Calculated properties

At the r2SCAN meta-GGA level, Ca2Ir3Pb (R-3m) shows a mean atomic volume of 19.8 Å³ per atom.